DFT results

Crystal & Space group & System & Method & Remark & Substitutional energy [eV] \\
\hline
wurtzite magnesium telluride & - & substitutional I on the Te site, 1-in-18 doping, with -0.5% equibiaxial strain parallel to (0001) & SevenNet-l3i5 (machine-learned potential) & - & -0.04 \\
Zn₃SSeTe & P3m1, No. 156 & Bi(S) center (site 2 of 2), substituted fraction x = 1/6 & DFT-LDA & doubtful: it includes the strain energy of another functional's geometry & 3.13 \\
orthorhombic TiTaSi$_4$ & No. 22 & substitutional Ge on the Si site (14-fold site), substitution level 1/24 & r²SCAN & - & 0.44 \\
TiSnS2Se2 & P2/m & Sb substituting for Sn, 1 in 4 & PBE+D3(BJ) & - & 0.37 \\
W2MoSi6 & C222 & Mn substituting for Mo, 1 in 4 & r²SCAN & - & 1.27 \\
rhombohedral AlBSb$_2$ & No. 160 & substitutional Ge on the B site, substitution level 1/7 & GGA-PBEsol & - & -0.93 \\
skutterudite CeOs$_4$P$_{12}$ & - & substitutional Si on the P site, substitution level 1/24 & GGA-PBE & doubtful: it includes the strain energy of another functional's geometry & 1.25 \\
dolomite-type BaB$_2$TiO$_6$ & No. 148 & substitutional Zr on the Ti site, substitution level 1/4 & SevenNet-l3i5 (machine-learned potential) & - & -0.88 \\
trigonal germanium (Ge) & No. 164 & Ga at a substitutional site, substitution level 1/36 & LAK & doubtful: it includes the strain energy of another functional's geometry & 0.17 \\
kesterite-type CZTS & - & substitutional Ge on the Sn site, substitution level 1/4 & SevenNet-l3i5 (machine-learned potential) & - & 0.13 \\
rhombohedral Ca$_2$Mg$_3$Si & No. 166 & substitutional Sb on the Si site, substitution level 1/4 & GGA-PBE & - & -1.09 \\
trigonal TaCrMoC$_3$ & No. 156 & substitutional B on the C site (next to 3 Cr and 3 Mo), 1-in-12 doping, with +1% equibiaxial strain parallel to (0001) & GGA-PBE & - & -0.38 \\
rhombohedral SnPbTe$_2$ & No. 166 & substitutional Bi on the Te site, substitution level 1/14 & GGA-PBEsol & - & 1.15 \\
HfTaPtSe$_6$ & - & substitutional As on the Se site (next to 1 Hf and 2 Ta) in a sheet, substitution level 1/18 & GGA-PBE & - & 0.92 \\
Ti3Se2Te4 & P3m1 & Cl substituting for Se (site 1 of 2), 1 in 8 & PBE+D3(BJ) & - & -0.47 \\
monoclinic Ga$_2$Al$_2$SiO$_8$ & No. 8 & substitutional Zn on the Al site (6-fold site), substitution level 1/4 & GGA-PBE & - & 5.90 \\
cubic Pd$_3$Li & No. 221 & substitutional Pb on the Li site, substitution level 1/8 & GGA-PBE & - & 0.40 \\
trigonal Ti$_4$Al$_2$CN & No. 164 & substitutional Fe on the Al site, substitution level 1/8 & GGA-PBE & doubtful & 2.12 \\
rhombohedral Zr$_3$Sn$_3$N$_8$ & No. 166 & substitutional C on the N site (next to 3 Sn and 1 Zr), substitution level 1/16 & SevenNet-l3i5 (machine-learned potential) & - & 2.31 \\
cubic aluminum nitride (AlN) & No. 216 & substitutional Ge on the Al site, substitution level 1/27 & revPBE+D3 & doubtful: it includes the strain energy of another functional's geometry & 4.20 \\
Nb$_2$CP MAX phase & - & substitutional Ta on the Nb site, substitution level 1/16 & GGA-PBEsol & - & 0.10 \\
rhombohedral BaCaF$_4$ & No. 166 & substitutional Lu on the Ba site, substitution level 1/4 & PET-OMat-S (machine-learned potential) & - & 0.87 \\
rhombohedral GaAl$_3$Sb$_4$ & No. 160 & substitutional Pb on the Ga site, substitution level 1/4 & PET-OMat-S (machine-learned potential) & - & 0.99 \\
thortveitite (scandium disilicate) & No. 12 & substitutional Sb on the Si site, substitution level 1/6 & PET-OMat-S+D3(BJ) (machine-learned potential) & - & 6.73 \\